## AlZr [Cmcm], Al monovacancy (V_Al)
r2SCAN results
remark: it's magnetic in only some functionals
defect relaxation volume (192-site supercell): -5.3 Å³
d_min(vacancy–Al): 2.61 Å

## Cu [Fm-3m], Zn on Cu's site
r2SCAN results
defect relaxation volume (216-site supercell): 1.9 Å³
shortest defect–Cu distance: 2.54 Å
Bader charge of the Zn defect atom: 0.24 e

## wurtzite ZnO [P63mc], In on Zn's site next to a vacancy of Zn, in the lowest form on its migration path
r2SCAN results
remark: a rival form or path lies close; not checked against measurements
V_rel (q = -1, EF = VBM): 3.2 Å³
ΔV_rel (q = -1, EF = EC): 1.5 Å³

## monoclinic HfO2 [P2_1/c], As-on-Hf substitution (As_Hf), minimum-energy configuration at every charge state
DD-r2SCAN results
remark: not checked against measurements
V_rel (q = -1, EF = VBM): 8.1 Å³
ΔV_rel (q = -1, EF = EC): 6.8 Å³
strain derivative of the defect formation energy, dE_f/dε, for biaxial tension in the (001) plane, q = -1, EF at the VBM: -88 meV/%
strain derivative of the defect formation energy under uniaxial tension along [100], charge state -1, Fermi level at the VBM: -107 meV/%

## beta-SiC, Mo-on-Si substitution (Mo_Si), minimum-energy configuration at every charge state
r2SCAN results
remark: not checked against measurements
V_rel (q = +1, EF = VBM): 6.2 Å³
ΔV_rel (q = +1, EF = EC): 5.7 Å³
minimum dE_f/dε over defect orientations for biaxial tensile strain in the (001) plane, q = +1, EF at the VBM: -135 meV/%
maximum dE_f/dε over defect orientations for biaxial tensile strain in the (001) plane, q = +1, EF at the VBM: -86 meV/%
rate of change of the formation energy with uniaxial-stress tensile strain along [110], q = +1, Fermi energy at the valence band edge, lowest value over orientations: -71 meV/%
maximum strain derivative of the defect formation energy over orientations, uniaxial tension along [110], charge state +1, Fermi level at the VBM: -46 meV/%

## monoclinic Ga2O3, interstitial Br (Br_i), ground-state configuration along the migration path
r2SCAN results
remark: not checked against measurements
V_rel (q = +1, EF = VBM): 23.1 Å³
ΔV_rel (q = +1, EF = EC): 30.3 Å³

## ZrHfO4 [Pc], interstitial F (F_i), chemically ordered alloy, most stable configuration on the diffusion path
r2SCAN results
remark: a rival form or path lies close; not checked against measurements
V_rel (q = -1, EF = VBM): 6.0 Å³
ΔV_rel (q = -1, EF = EC): 3.9 Å³

## ZnGaInO4 [P2/m], W-on-Ga substitution (W_Ga), no cation disorder, lowest-energy defect geometry at each charge
DD-r2SCAN results
remark: not checked against measurements
V_rel (q = +3, EF = VBM): 15.9 Å³
ΔV_rel (q = +3, EF = EC): 26.9 Å³
strain derivative of the defect formation energy, dE_f/dε, for biaxial tension in the (001) plane, q = +3, EF at the VBM: 98 meV/%
strain derivative of the defect formation energy under uniaxial tension along [100], charge state +3, Fermi level at the VBM: -3 meV/%

## NiSi [Pnma], H substituting for Ni in an off-center position
r2SCAN results
defect relaxation volume (192-site supercell): -1.4 Å³
shortest defect–Ni distance: 1.55 Å
Δr(H), displacement of the defect atom from the site centre: 1.17 Å
Bader charge of the H defect atom: -0.42 e

## beta-Si3N4 [P6_3/m], Mn-on-Si substitution (Mn_Si), minimum-energy configuration at every charge state
HSE06 results
remark: not checked against measurements
V_rel (q = 0): 4.3 Å³

## quartz (SiO2) [P3_221], C-F pair (C_O–F_i), minimum-energy configuration at every charge state
HSE06 results
remark: not checked against measurements
V_rel (q = -1, EF = VBM): 19.7 Å³
ΔV_rel (q = -1, EF = EC): 2.8 Å³
strain derivative of the defect formation energy, dE_f/dε, for biaxial tension in the (001) plane, q = -1, EF at the VBM: -90 meV/%
rate of change of the formation energy with uniaxial-stress tensile strain along [100], q = -1, Fermi energy at the valence band edge, lowest value over orientations: -65 meV/%
maximum strain derivative of the defect formation energy over orientations, uniaxial tension along [100], charge state -1, Fermi level at the VBM: -21 meV/%

## Ge, interstitial Ta (Ta_i), ground-state configuration along the migration path
HSE06 results
remark: the same calculation in r2SCAN missed its lab check
V_rel (q = +1, EF = VBM): 14.2 Å³
ΔV_rel (q = +1, EF = EC): 22.3 Å³